Simulation summary

Compound, Symmetry, Method, Volume per atom [Å3/atom]
CmTiO3, Pnma, r²SCAN, 12
Hf1 Mo1 Nb4, P-3m1, r²SCAN, 18
Sc2NbB5, Cmcm, r²SCAN, 10
ordered HfTe0.75Se1.25, R3m, r²SCAN, 28
Be2 Ge3 O8, P21/c, r²SCAN, 9
Ag1 Ge2 O12 Sc2 Sr2 V1, I41/acd, GGA-PBEsol, 13
RbRhTe2, P63/mmc, r²SCAN+rVV10, 29
ilmenite-type CuVO3, R-3, HSE06, 10